Relaxed structures from a DFT study of the reaction O-H* + InMe2(OiPr) → O-InMe(OiPr)* + CH4 (first ligand exchange) on hydroxylated bixbyite In2O3(111), with 3.4 bridging OH per nm²

They can include metastable forms and reference structures, such as a clean host or a free molecule. Learned potentials proposed many of the starting structures, and made any amorphous part.

A molecule (C5H13InO), relaxed in r2SCAN+rVV10:
20
C5H13InO
In -0.956 -1.137 0.688
C -2.492 0.355 0.877
H -2.38 0.872 1.83
H -2.39 1.082 0.072
H -3.484 -0.092 0.841
C -0.522 -3.151 1.269
H 0.331 -3.489 0.684
H -1.373 -3.808 1.097
H -0.267 -3.189 2.328
C 1.773 0.833 -1.998
C 0.717 0.811 -0.903
C 1.071 1.769 0.228
O 0.608 -0.511 -0.421
H 2.737 0.529 -1.583
H 1.509 0.133 -2.79
H 1.877 1.831 -2.43
H -0.24 1.144 -1.345
H 2.011 1.459 0.69
H 0.292 1.763 0.996
H 1.18 2.796 -0.131

A slab (C5H25In49O79), relaxed in r2SCAN+rVV10 with the first 49 atoms held:
158
Lattice="14.3236 0 0 -7.1618 12.4046 0 0 0 27.5" pbc="T T F"
H 4.276 0.312 6.001
H 11.913 3.546 6
H 5.291 8.563 6
H 0.086 6.326 6.257
H -1.729 9.163 6.256
H 1.632 9.319 6.257
O 4.125 0.157 6.938
O 12.12 3.493 6.937
O 5.232 8.755 6.94
O -0.043 6.332 7.211
O 1.694 9.202 7.21
O -1.659 9.272 7.21
O 3.449 5.996 7.621
O -3.697 6.417 7.621
O 0.241 12.394 7.621
O 8.838 3.029 7.812
O 5.363 3.233 7.812
O 7.277 6.14 7.812
O 10.528 0.131 7.859
O 2.008 3.218 7.858
O 8.942 9.053 7.859
In -1.904 5.331 8.169
In 3.492 8.091 8.17
In -1.595 11.385 8.169
In 3.666 1.933 8.328
In 7.031 1.986 8.265
In 10.812 2.209 8.328
In 9.084 5.096 8.264
In 5.364 5.319 8.264
In 7 8.26 8.328
In -0.003 8.269 8.389
In 1.7 5.216 8.525
In -3.497 8.32 8.525
In 1.79 11.269 8.525
In 0.347 2.245 8.673
In -5.394 10.978 8.673
In 5.04 11.583 8.672
O 1.87 0.644 8.817
O 12.826 1.298 8.816
O 6.782 10.46 8.818
O -0.257 4.351 9.133
O 3.517 10.007 9.134
O -3.268 10.448 9.133
O 5.279 0.783 9.196
O 11.002 4.181 9.196
O 5.197 7.437 9.195
O -1.653 7.294 9.305
O 1.667 7.327 9.305
O -0.021 10.185 9.306
O 7.317 2.255 10.322
O 5.454 4.951 10.326
O 8.718 5.22 10.327
O 10.549 1.844 10.519
O 3.478 2.339 10.516
O 7.445 8.215 10.527
O 1.948 4.891 10.688
O -3.91 8.279 10.688
O 1.962 11.637 10.698
O 0.292 2.02 10.847
O -5.56 11.14 10.844
O 5.247 11.635 10.854
In 2.057 0.871 11.163
In 5.418 1.282 11.203
In 12.531 1.343 11.164
In 10.503 4.053 11.205
In 5.57 7.067 11.202
In 6.884 10.187 11.152
In 0.003 4.142 11.308
In -3.583 10.333 11.309
In 3.555 10.319 11.337
In 7.166 4.136 11.366
In 3.824 4.208 11.441
In 8.758 1.201 11.455
In 1.796 6.936 11.459
In 8.906 6.99 11.465
In -2.053 7.397 11.457
In 0.266 10.491 11.47
O -0.28 6.258 11.78
O 1.89 9.017 11.824
O -1.614 9.534 11.759
O -1.932 3.39 11.938
O -3.266 12.385 11.948
O 5.192 9.032 11.953
O 6.88 0.068 12.126
O 10.842 5.935 12.133
O 3.777 6.423 12.144
O 5.601 3.045 12.365
O 8.89 3.342 12.376
O 6.993 6.033 12.382
O 12.638 0.934 13.295
O 1.651 0.973 13.307
O 7.203 10.479 13.293
O 9.147 0.862 13.448
O 3.324 4.027 13.434
O 0.268 3.944 13.477
O 9.017 7.487 13.471
O -3.881 10.2 13.488
O 3.587 10.592 13.553
O 1.532 6.962 13.814
O -1.853 7.629 13.79
O 0.333 10.245 13.753
In -1.771 9.702 13.942
In -0.329 6.027 13.953
In -1.695 3.055 14.099
In 2.044 9.074 14.066
In 5.399 9.44 14.078
In -3.669 12.34 14.112
In 14.319 0.003 14.193
In 7.343 0.016 14.329
In 3.493 5.98 14.291
In -3.663 6.348 14.324
In 1.884 2.907 14.45
In 8.973 2.956 14.449
In 5.241 3.14 14.44
In 10.822 0.172 14.474
In 7.282 6.284 14.45
In 8.761 9.297 14.471
O -1.994 5.062 14.772
O -1.787 11.62 14.79
O 7.059 2.128 14.871
O 8.961 5.056 14.896
O 5.46 5.218 14.898
O 3.891 8.069 14.877
O 3.674 1.832 15.044
O 10.901 2.278 15.027
O 6.906 8.305 15.06
O 0.017 1.938 15.388
O -5.506 11.402 15.4
O 5.485 11.478 15.356
O 2.139 4.746 15.665
O -4.097 8.129 15.704
O 1.924 12.059 15.742
H -0.508 7.798 15.925
H 1.96 11.162 16.108
H -0.129 1.944 16.34
O 1.81 9.201 16.256
H 5.537 11.34 16.309
H -5.44 11.522 16.353
H -0.005 10.121 16.511
H 2.388 4.684 16.591
H -4.251 7.961 16.638
C -0.205 8.033 16.95
In 3.65 8.305 17.009
C 0.59 9.327 16.989
H 0.391 7.201 17.334
H 4.061 5.65 17.512
H -1.121 8.113 17.539
H 5.775 9.944 17.646
H 4.25 10.912 17.687
C 4.72 9.956 17.929
C 3.452 6.4 18.019
H 2.413 6.076 18.067
C 0.902 9.757 18.412
H 1.491 10.677 18.413
H 1.466 8.975 18.933
H 3.827 6.513 19.037
H 4.667 9.826 19.011
H -0.016 9.937 18.974

A slab (C5H25In49O79), relaxed in r2SCAN+rVV10 with the first 49 atoms held:
158
Lattice="14.3236 0 0 -7.1618 12.4046 0 0 0 27.5" pbc="T T F"
H 4.276 0.312 6.001
H 11.913 3.546 6
H 5.291 8.563 6
H 0.086 6.326 6.257
H -1.729 9.163 6.256
H 1.632 9.319 6.257
O 4.125 0.157 6.938
O 12.12 3.493 6.937
O 5.232 8.755 6.94
O -0.043 6.332 7.211
O 1.694 9.202 7.21
O -1.659 9.272 7.21
O 3.449 5.996 7.621
O -3.697 6.417 7.621
O 0.241 12.394 7.621
O 8.838 3.029 7.812
O 5.363 3.233 7.812
O 7.277 6.14 7.812
O 10.528 0.131 7.859
O 2.008 3.218 7.858
O 8.942 9.053 7.859
In -1.904 5.331 8.169
In 3.492 8.091 8.17
In -1.595 11.385 8.169
In 3.666 1.933 8.328
In 7.031 1.986 8.265
In 10.812 2.209 8.328
In 9.084 5.096 8.264
In 5.364 5.319 8.264
In 7 8.26 8.328
In -0.003 8.269 8.389
In 1.7 5.216 8.525
In -3.497 8.32 8.525
In 1.79 11.269 8.525
In 0.347 2.245 8.673
In -5.394 10.978 8.673
In 5.04 11.583 8.672
O 1.87 0.644 8.817
O 12.826 1.298 8.816
O 6.782 10.46 8.818
O -0.257 4.351 9.133
O 3.517 10.007 9.134
O -3.268 10.448 9.133
O 5.279 0.783 9.196
O 11.002 4.181 9.196
O 5.197 7.437 9.195
O -1.653 7.294 9.305
O 1.667 7.327 9.305
O -0.021 10.185 9.306
O 7.305 2.25 10.333
O 5.436 4.937 10.336
O 8.718 5.198 10.324
O 10.547 1.843 10.523
O 3.488 2.346 10.532
O 7.447 8.227 10.514
O 1.944 4.874 10.7
O -3.909 8.275 10.681
O 1.956 11.644 10.689
O 0.288 2.024 10.847
O -5.561 11.142 10.846
O 5.259 11.648 10.846
In 2.054 0.878 11.153
In 5.419 1.302 11.215
In 12.531 1.348 11.166
In 10.496 4.051 11.204
In 5.549 7.065 11.207
In 6.882 10.185 11.164
In -0.002 4.143 11.312
In -3.582 10.325 11.294
In 3.571 10.336 11.314
In 7.151 4.133 11.384
In 8.897 6.987 11.444
In -2.064 7.391 11.449
In 8.756 1.199 11.462
In 3.823 4.206 11.499
In 1.783 6.924 11.455
In 0.264 10.488 11.453
O -0.294 6.258 11.773
O 1.887 9.022 11.782
O -1.609 9.527 11.768
O -1.935 3.392 11.945
O 5.187 9.031 11.949
O -3.266 12.378 11.92
O 6.87 0.046 12.129
O 10.835 5.934 12.128
O 3.748 6.407 12.144
O 7.022 6.056 12.335
O 5.613 3.039 12.439
O 8.888 3.326 12.377
O 1.658 0.997 13.304
O 12.642 0.954 13.307
O 7.174 10.503 13.3
O 9.021 7.506 13.45
O 9.128 0.842 13.461
O 0.26 3.967 13.494
O 3.362 4.007 13.509
O -3.892 10.182 13.466
O 3.607 10.673 13.483
O 1.478 6.973 13.832
O -1.878 7.625 13.8
O 0.356 10.205 13.802
In -0.369 6.044 13.95
In -1.77 9.684 13.946
In 2.101 9.101 13.964
In -3.705 12.292 14.04
In -1.707 3.062 14.11
In 5.35 9.424 14.111
In -0.009 0.014 14.199
In 7.32 0.009 14.318
In 3.473 6.059 14.338
In 10.641 6.35 14.321
In 8.957 2.951 14.448
In 7.304 6.346 14.407
In 10.829 0.179 14.466
In 1.864 2.948 14.479
In 8.74 9.312 14.462
In 5.265 3.258 14.567
O -2.02 5.06 14.772
O 5.484 5.377 14.757
O 3.768 8.162 14.78
O -1.809 11.613 14.752
O 7.06 2.111 14.907
O 8.948 5.06 14.875
O 10.883 2.27 15.04
O 6.915 8.343 15.049
O 3.652 1.718 15.104
O 0.024 1.95 15.386
O -5.507 11.408 15.393
O 5.46 11.479 15.4
O -4.116 8.138 15.69
O 1.918 11.885 15.682
O 2.266 4.724 15.78
H -0.048 1.954 16.348
H -5.448 11.524 16.347
H 2.95 4.414 16.4
H 5.525 11.364 16.354
H -4.233 7.997 16.634
H 1.844 11.981 16.636
O 4.727 3.488 16.755
H 7.356 4.203 16.817
H 6.615 0.764 17.186
In 4.056 1.512 17.226
H 5.25 5.39 17.265
H -1.509 11.702 17.505
H 1.626 2.659 17.729
C 5.372 4.376 17.667
C 5.788 0.346 17.763
H 1.39 0.894 17.769
C 6.857 4.079 17.781
C 2.053 1.711 18.066
H 7.02 3.052 18.118
H 7.332 4.76 18.492
H 6.002 0.44 18.829
H 3.604 4.473 18.915
C 4.676 4.289 19.017
H 2.094 1.725 19.156
H 4.818 3.295 19.459
H 5.087 5.02 19.717

A slab (C5H25In49O79), relaxed in r2SCAN+rVV10 with the first 49 atoms held:
158
Lattice="14.3236 0 0 -7.1618 12.4046 0 0 0 27.5" pbc="T T F"
H 4.276 0.312 6.001
H 11.913 3.546 6
H 5.291 8.563 6
H 0.086 6.326 6.257
H -1.729 9.163 6.256
H 1.632 9.319 6.257
O 4.125 0.157 6.938
O 12.12 3.493 6.937
O 5.232 8.755 6.94
O -0.043 6.332 7.211
O 1.694 9.202 7.21
O -1.659 9.272 7.21
O 3.449 5.996 7.621
O -3.697 6.417 7.621
O 0.241 12.394 7.621
O 8.838 3.029 7.812
O 5.363 3.233 7.812
O 7.277 6.14 7.812
O 10.528 0.131 7.859
O 2.008 3.218 7.858
O 8.942 9.053 7.859
In -1.904 5.331 8.169
In 3.492 8.091 8.17
In -1.595 11.385 8.169
In 3.666 1.933 8.328
In 7.031 1.986 8.265
In 10.812 2.209 8.328
In 9.084 5.096 8.264
In 5.364 5.319 8.264
In 7 8.26 8.328
In -0.003 8.269 8.389
In 1.7 5.216 8.525
In -3.497 8.32 8.525
In 1.79 11.269 8.525
In 0.347 2.245 8.673
In -5.394 10.978 8.673
In 5.04 11.583 8.672
O 1.87 0.644 8.817
O 12.826 1.298 8.816
O 6.782 10.46 8.818
O -0.257 4.351 9.133
O 3.517 10.007 9.134
O -3.268 10.448 9.133
O 5.279 0.783 9.196
O 11.002 4.181 9.196
O 5.197 7.437 9.195
O -1.653 7.294 9.305
O 1.667 7.327 9.305
O -0.021 10.185 9.306
O 7.302 2.253 10.324
O 5.456 4.95 10.332
O 8.717 5.225 10.336
O 10.56 1.837 10.514
O 3.481 2.345 10.523
O 7.446 8.207 10.532
O 1.941 4.885 10.689
O -3.915 8.281 10.7
O 1.957 11.649 10.681
O 0.293 2.023 10.847
O -5.556 11.14 10.848
O 5.265 11.646 10.845
In 2.061 0.874 11.166
In 5.419 1.286 11.204
In 12.539 1.348 11.164
In 10.504 4.063 11.207
In 5.577 7.057 11.215
In 6.892 10.183 11.153
In 0.001 4.14 11.314
In -3.576 10.332 11.312
In 3.568 10.341 11.294
In 8.761 1.203 11.443
In 7.163 4.142 11.384
In 0.268 10.493 11.449
In 3.82 4.218 11.46
In 1.787 6.928 11.453
In 8.89 6.987 11.499
In -2.059 7.395 11.455
O -0.295 6.256 11.782
O 1.891 9.03 11.768
O -1.598 9.527 11.773
O -1.937 3.393 11.949
O 5.188 9.041 11.92
O -3.259 12.381 11.945
O 6.881 0.05 12.128
O 10.834 5.952 12.145
O 3.764 6.428 12.128
O 8.893 3.292 12.335
O 5.596 3.04 12.376
O 6.984 6.02 12.44
O 12.668 0.936 13.3
O 1.664 0.976 13.308
O 7.194 10.467 13.304
O 9.149 0.835 13.449
O 0.275 3.941 13.484
O 3.325 4.073 13.459
O 8.947 7.486 13.509
O -3.858 10.193 13.494
O 3.599 10.681 13.467
O 1.495 6.989 13.804
O -1.865 7.635 13.831
O 0.378 10.214 13.8
In 2.107 9.091 13.946
In -0.334 6.032 13.965
In 5.333 9.464 14.041
In -1.745 9.699 13.95
In -1.678 3.056 14.112
In -3.66 12.348 14.111
In -7.147 12.402 14.199
In 7.338 0.011 14.321
In 3.507 6.055 14.32
In -3.654 6.364 14.338
In 9.003 2.902 14.407
In 5.236 3.168 14.447
In 10.853 0.176 14.462
In 1.9 2.933 14.466
In 8.781 9.312 14.48
In 7.347 6.213 14.568
O 3.798 8.16 14.747
O 9.072 4.963 14.757
O -1.981 5.056 14.78
O -1.772 11.621 14.772
O 7.067 2.121 14.872
O 5.457 5.231 14.908
O 3.684 1.84 15.041
O 10.927 2.242 15.048
O 6.821 8.381 15.104
O 0.046 1.934 15.4
O -5.486 11.406 15.386
O 5.468 11.467 15.393
O 2.173 4.795 15.684
O 1.94 11.901 15.691
O -4.207 8.076 15.78
H 5.538 11.359 16.348
H -5.446 11.465 16.348
H -0.085 1.936 16.354
H 9.505 7.638 16.399
H 2.312 4.804 16.636
H 1.875 12.077 16.634
H 7.138 3.93 16.786
O 7.817 6.565 16.757
In 6.446 8.137 17.229
H 9.207 5.167 17.276
H 4.524 6.282 17.262
H 3.731 7.868 17.393
C 8.26 5.559 17.667
H 8.661 9.659 17.74
H 7.257 10.753 17.747
C 7.265 4.414 17.757
C 4.553 7.254 17.758
H 6.288 4.779 18.084
C 7.623 9.773 18.062
H 7.61 3.657 18.466
H 4.467 7.121 18.837
H 9.209 7.027 18.945
C 8.508 6.193 19.027
H 7.601 9.745 19.153
H 7.57 6.569 19.453
H 8.919 5.465 19.729

A slab (C5H25In49O79), relaxed in r2SCAN+rVV10 with the first 49 atoms held:
158
Lattice="14.3236 0 0 -7.1618 12.4046 0 0 0 27.5" pbc="T T F"
H 4.276 0.312 6.001
H 11.913 3.546 6
H 5.291 8.563 6
H 0.086 6.326 6.257
H -1.729 9.163 6.256
H 1.632 9.319 6.257
O 4.125 0.157 6.938
O 12.12 3.493 6.937
O 5.232 8.755 6.94
O -0.043 6.332 7.211
O 1.694 9.202 7.21
O -1.659 9.272 7.21
O 3.449 5.996 7.622
O -3.696 6.416 7.621
O 0.241 12.394 7.621
O 8.838 3.029 7.812
O 5.363 3.233 7.812
O 7.277 6.14 7.812
O 10.528 0.13 7.859
O 2.008 3.218 7.858
O 8.942 9.052 7.859
In -1.904 5.331 8.169
In 3.492 8.091 8.17
In -1.595 11.385 8.169
In 3.666 1.933 8.328
In 7.031 1.986 8.265
In 10.812 2.209 8.328
In 9.084 5.096 8.264
In 5.364 5.319 8.264
In 7 8.26 8.328
In -0.003 8.269 8.389
In 1.7 5.216 8.525
In -3.497 8.32 8.525
In 1.79 11.269 8.525
In 0.347 2.245 8.673
In -5.394 10.978 8.673
In 5.04 11.583 8.672
O 1.87 0.644 8.817
O 12.826 1.298 8.816
O 6.782 10.46 8.818
O -0.257 4.351 9.133
O 3.517 10.007 9.134
O -3.268 10.448 9.133
O 5.279 0.783 9.196
O 11.002 4.181 9.196
O 5.198 7.437 9.195
O -1.653 7.294 9.305
O 1.667 7.327 9.305
O -0.021 10.185 9.306
O 7.319 2.255 10.321
O 5.455 4.95 10.326
O 8.719 5.219 10.327
O 10.55 1.844 10.52
O 3.477 2.339 10.515
O 7.446 8.216 10.526
O 1.946 4.89 10.69
O -3.911 8.279 10.687
O 1.964 11.637 10.698
O 0.291 2.022 10.847
O -5.56 11.14 10.844
O 5.248 11.636 10.854
In 2.057 0.871 11.163
In 5.417 1.282 11.203
In 12.531 1.343 11.167
In 10.504 4.052 11.206
In 5.571 7.067 11.202
In 6.885 10.187 11.153
In 0.002 4.142 11.313
In -3.583 10.333 11.309
In 3.557 10.318 11.335
In 7.167 4.135 11.366
In 3.824 4.208 11.439
In 8.759 1.201 11.457
In 1.794 6.934 11.459
In 8.905 6.99 11.465
In -2.056 7.397 11.455
In 0.267 10.49 11.467
O -0.284 6.259 11.78
O 1.895 9.013 11.819
O -1.616 9.531 11.757
O -1.932 3.39 11.942
O -3.267 12.384 11.946
O 5.195 9.032 11.952
O 6.881 0.07 12.12
O 10.843 5.936 12.134
O 3.776 6.424 12.143
O 5.6 3.045 12.363
O 8.891 3.34 12.377
O 6.994 6.033 12.38
O 12.639 0.934 13.299
O 1.651 0.975 13.306
O 7.203 10.481 13.296
O 3.323 4.028 13.43
O 9.148 0.86 13.453
O 0.266 3.95 13.487
O 9.016 7.487 13.47
O -3.881 10.198 13.489
O 3.59 10.594 13.549
O 0.337 10.249 13.731
O 1.528 6.957 13.817
O -1.857 7.63 13.801
In -1.769 9.704 13.94
In -0.342 6.036 13.955
In -1.697 3.054 14.104
In 2.048 9.077 14.057
In 5.402 9.44 14.079
In -3.671 12.341 14.112
In -0.004 0.004 14.198
In 7.339 0.013 14.323
In 3.497 5.982 14.288
In 10.657 6.348 14.327
In 5.241 3.139 14.437
In 7.283 6.284 14.449
In 10.82 0.164 14.479
In 1.885 2.911 14.451
In 8.973 2.953 14.452
In 8.762 9.297 14.473
O -2.001 5.06 14.775
O -1.788 11.623 14.782
O 7.058 2.126 14.869
O 8.959 5.054 14.896
O 5.463 5.216 14.892
O 3.889 8.08 14.868
O 3.674 1.833 15.044
O 10.899 2.269 15.033
O 6.908 8.304 15.06
O 0.022 1.938 15.392
O -5.502 11.404 15.399
O 5.485 11.476 15.362
O 2.173 4.741 15.684
O -4.106 8.123 15.712
O 1.904 12.023 15.727
H -0.291 8.744 15.805
O 1.686 9.057 16.24
H 1.88 11.162 16.169
H -0.121 1.944 16.344
H 5.519 11.345 16.317
H -5.43 11.524 16.352
H 2.491 4.646 16.587
H -4.285 7.943 16.639
H 0.749 6.623 16.682
C 0.364 8.759 16.694
In 3.588 8.295 17.001
H -0.134 10.819 17.138
H 4.323 5.68 17.296
C 0.288 7.379 17.325
H -0.752 7.097 17.507
H 3.974 10.991 17.537
C -0.129 9.846 17.63
H 5.515 10.092 17.805
C 3.753 6.351 17.941
C 4.427 10.075 17.919
H -1.146 9.633 17.967
H 2.779 5.923 18.176
H 0.812 7.368 18.286
H 0.522 9.903 18.508
H 4.307 6.479 18.872
H 4.218 10.025 18.99

A slab (C4H21In49O79), relaxed in r2SCAN+rVV10 with the first 49 atoms held:
153
Lattice="14.3236 0 0 -7.1618 12.4046 0 0 0 27.5" pbc="T T F"
H 4.276 0.312 6.001
H 11.913 3.546 6
H 5.291 8.563 6
H 0.086 6.326 6.257
H -1.729 9.163 6.256
H 1.632 9.319 6.257
O 4.125 0.157 6.938
O 12.12 3.493 6.937
O 5.232 8.755 6.94
O -0.043 6.332 7.211
O 1.694 9.202 7.21
O -1.659 9.272 7.21
O 3.449 5.996 7.621
O -3.697 6.417 7.621
O 0.241 12.394 7.621
O 8.838 3.029 7.812
O 5.363 3.233 7.812
O 7.277 6.14 7.812
O 10.528 0.131 7.859
O 2.008 3.218 7.858
O 8.942 9.053 7.859
In -1.904 5.331 8.169
In 3.492 8.091 8.17
In -1.595 11.385 8.169
In 3.666 1.933 8.328
In 7.031 1.986 8.265
In 10.812 2.209 8.328
In 9.084 5.096 8.264
In 5.364 5.319 8.264
In 7 8.26 8.328
In -0.003 8.269 8.389
In 1.7 5.216 8.525
In -3.497 8.32 8.525
In 1.79 11.269 8.525
In 0.347 2.245 8.673
In -5.394 10.978 8.673
In 5.04 11.583 8.672
O 1.87 0.644 8.817
O 12.826 1.298 8.816
O 6.782 10.46 8.818
O -0.257 4.351 9.133
O 3.517 10.007 9.134
O -3.268 10.448 9.133
O 5.279 0.783 9.196
O 11.002 4.181 9.196
O 5.197 7.437 9.195
O -1.653 7.294 9.305
O 1.667 7.327 9.305
O -0.021 10.185 9.306
O 5.47 4.928 10.321
O 8.719 5.178 10.338
O 7.337 2.185 10.355
O 10.547 1.836 10.545
O 3.481 2.337 10.522
O 7.454 8.21 10.522
O 1.937 4.897 10.678
O -3.895 8.278 10.696
O 1.952 11.652 10.698
O 0.313 2.039 10.832
O -5.555 11.146 10.832
O 5.238 11.65 10.847
In 12.562 1.365 11.121
In 2.051 0.872 11.182
In 5.41 1.278 11.2
In 10.501 4.032 11.207
In 5.57 7.092 11.218
In 6.882 10.189 11.171
In 0.012 4.157 11.304
In -3.592 10.337 11.304
In 7.165 4.104 11.372
In 3.815 4.226 11.428
In 3.551 10.311 11.35
In 0.259 10.488 11.389
In 1.779 6.955 11.472
In 8.9 6.974 11.461
In -2.062 7.379 11.458
In 8.796 1.175 11.555
O -0.286 6.271 11.775
O -1.578 9.552 11.798
O -1.916 3.422 11.912
O 1.78 9.063 11.885
O 5.194 9.065 11.96
O -3.26 12.383 11.958
O 10.831 5.915 12.12
O 3.758 6.417 12.074
O 6.875 0.001 12.175
O 5.608 3.015 12.374
O 8.899 3.259 12.403
O 6.994 6.012 12.375
O 12.726 1.017 13.214
O 1.624 0.966 13.325
O 7.275 10.454 13.269
O 3.331 4.064 13.431
O 0.294 3.973 13.473
O 9.032 7.463 13.461
O -3.899 10.182 13.459
O 3.478 10.653 13.491
O 9.118 0.743 13.644
O 1.522 6.952 13.813
O -1.885 7.607 13.775
In -1.857 9.67 13.941
In -0.331 6.047 13.956
In -1.644 3.076 14.079
In 2.147 9.033 14.128
In -3.745 12.345 14.124
In 5.41 9.518 14.184
In 7.151 0.158 14.306
In 11.053 0.179 14.335
In 3.537 6.038 14.288
In 10.657 6.329 14.318
O 0.266 10.093 14.348
In 7.129 12.358 14.26
In 5.199 3.202 14.435
In 1.89 2.934 14.463
In 8.999 2.957 14.491
In 7.281 6.301 14.45
In 8.753 9.28 14.457
O 3.951 8.063 14.625
O -1.984 5.062 14.774
O -1.874 11.611 14.805
O 7.031 2.223 14.897
O 8.968 5.046 14.899
O 5.483 5.236 14.895
O 3.675 1.847 15.04
O 10.937 2.26 14.98
O 6.955 8.299 15.071
O 5.466 11.46 15.236
O 0.022 1.973 15.386
O -5.449 11.393 15.406
O 2.225 4.766 15.701
O -4.066 8.129 15.696
H -0.151 1.971 16.333
O 1.928 9.272 16.316
O 0.795 12.186 16.321
H -5.422 11.493 16.363
In 0.098 10.218 16.493
H 2.481 4.682 16.624
H -4.314 7.927 16.604
H 7.56 0.472 16.864
H 3.608 8.291 16.884
H -2.283 9.081 17.048
H 4.051 10.697 17.133
C 2.845 8.917 17.357
C -1.529 9.533 17.695
C 3.501 10.167 17.914
H 1.608 7.261 17.977
H -1.965 10.387 18.212
H 2.745 10.843 18.329
C 2.121 8.115 18.424
H -1.171 8.798 18.413
H 4.205 9.912 18.709
H 1.38 8.734 18.943
H 2.824 7.747 19.174

A slab (C4H21In49O79), relaxed in r2SCAN+rVV10 with the first 49 atoms held:
153
Lattice="14.3236 0 0 -7.1618 12.4046 0 0 0 27.5" pbc="T T F"
H 4.276 0.312 6.001
H 11.913 3.546 6
H 5.291 8.563 6
H 0.086 6.326 6.257
H -1.729 9.163 6.256
H 1.632 9.319 6.257
O 4.125 0.157 6.938
O 12.12 3.493 6.937
O 5.232 8.755 6.94
O -0.043 6.332 7.211
O 1.694 9.202 7.21
O -1.659 9.272 7.21
O 3.449 5.996 7.621
O -3.697 6.417 7.621
O 0.241 12.394 7.621
O 8.838 3.029 7.812
O 5.363 3.233 7.812
O 7.277 6.14 7.812
O 10.528 0.131 7.859
O 2.008 3.218 7.858
O 8.942 9.053 7.859
In -1.904 5.331 8.169
In 3.492 8.091 8.17
In -1.595 11.385 8.169
In 3.666 1.933 8.328
In 7.031 1.986 8.265
In 10.812 2.209 8.328
In 9.084 5.096 8.264
In 5.364 5.319 8.264
In 7 8.26 8.328
In -0.003 8.269 8.389
In 1.7 5.216 8.525
In -3.497 8.32 8.525
In 1.79 11.269 8.525
In 0.347 2.245 8.673
In -5.394 10.978 8.673
In 5.04 11.583 8.672
O 1.87 0.644 8.817
O 12.826 1.298 8.816
O 6.782 10.46 8.818
O -0.257 4.351 9.133
O 3.517 10.007 9.134
O -3.268 10.448 9.133
O 5.279 0.783 9.196
O 11.002 4.181 9.196
O 5.197 7.437 9.195
O -1.653 7.294 9.305
O 1.667 7.327 9.305
O -0.021 10.185 9.306
O 5.469 4.929 10.321
O 8.719 5.178 10.338
O 7.337 2.185 10.354
O 10.546 1.835 10.545
O 3.479 2.337 10.521
O 7.455 8.209 10.521
O 1.937 4.897 10.678
O -3.894 8.278 10.696
O 1.951 11.651 10.698
O 0.312 2.04 10.832
O -5.556 11.145 10.831
O 5.239 11.649 10.846
In 12.562 1.364 11.122
In 2.049 0.872 11.182
In 5.408 1.279 11.199
In 10.5 4.032 11.207
In 5.57 7.091 11.218
In 6.882 10.188 11.172
In 0.012 4.157 11.305
In -3.592 10.337 11.304
In 3.553 10.31 11.348
In 7.165 4.104 11.372
In 3.814 4.225 11.428
In 0.259 10.488 11.39
In 1.779 6.954 11.473
In 8.9 6.974 11.46
In -2.062 7.38 11.458
In 8.795 1.174 11.556
O -0.284 6.273 11.777
O -1.578 9.553 11.799
O -1.916 3.422 11.912
O 1.78 9.061 11.885
O 5.194 9.063 11.959
O -3.26 12.384 11.958
O 10.831 5.916 12.119
O 3.756 6.418 12.076
O 6.875 0.003 12.172
O 5.604 3.016 12.37
O 8.899 3.258 12.402
O 6.995 6.012 12.373
O 12.725 1.016 13.216
O 1.621 0.962 13.324
O 7.273 10.453 13.27
O 3.327 4.065 13.43
O 0.292 3.974 13.474
O 9.032 7.463 13.46
O -3.899 10.181 13.458
O 3.484 10.653 13.484
O 9.117 0.741 13.646
O 1.519 6.954 13.829
O -1.886 7.607 13.773
In -1.857 9.671 13.943
In -0.334 6.047 13.958
In -1.646 3.075 14.079
In 2.151 9.04 14.123
In -3.748 12.344 14.123
In 5.407 9.518 14.187
In 7.146 0.163 14.301
In 11.052 0.176 14.34
In 3.537 6.039 14.291
In 10.655 6.329 14.318
O 0.265 10.097 14.344
In 7.125 12.356 14.263
In 5.195 3.203 14.431
In 7.28 6.301 14.45
In 1.888 2.931 14.462
In 8.998 2.956 14.491
In 8.752 9.279 14.457
O 3.947 8.062 14.634
O -1.987 5.062 14.774
O -1.877 11.611 14.808
O 7.027 2.228 14.89
O 8.968 5.047 14.898
O 5.483 5.235 14.889
O 3.674 1.846 15.038
O 10.936 2.259 14.981
O 6.955 8.298 15.071
O 5.462 11.457 15.24
O 0.024 1.972 15.386
O -5.45 11.391 15.406
O 2.234 4.752 15.709
O -4.062 8.13 15.695
H -0.145 1.974 16.335
O 1.995 9.412 16.295
O 0.768 12.218 16.327
H -5.421 11.489 16.364
In 0.111 10.239 16.49
H 2.517 4.643 16.622
H -4.309 7.93 16.603
H 7.504 0.499 16.854
H 3.812 8.732 16.894
H -2.204 8.983 17.077
H 2.139 6.945 17.228
C 2.849 8.975 17.354
C -1.496 9.526 17.704
H 3.427 10.99 17.854
C 2.278 7.718 17.987
H -1.996 10.386 18.147
H 1.304 7.927 18.445
C 3.03 10.104 18.351
H -1.116 8.869 18.484
H 2.938 7.334 18.767
H 2.07 10.366 18.816
H 3.716 9.814 19.149
